Computed values

Q: What does DFT (PBEsol) give for HfZrTi2O8 (Pm)?
A: The computed bandgap energy is 2.8 eV.

Task: estimate the HSE06@PBE result for Be₂MgAs₂ (P-3m1).
Answer: computed bandgap energy 1.0 eV